Formula; Case; Method; Remark; Isotropic hyperfine constant a(²⁹Si) [MHz]; Anisotropic HF interaction constant b for ²⁹Si (defined by A∥ = a + 2b) [MHz]
low quartz (SiO2); Al incorporated on the Si sublattice complexed with H in an interstitial position, charge +1, spin 1/2, about C1 symmetry, nucleus: Si with 4 O at 1.60 to 1.61 Å, 3.66 Å from the atom with the most spin; HSE06; "HSE06, which gave the structure, may spread the hole too far; the isotropic part lacks core polarization"; 9.96; -0.44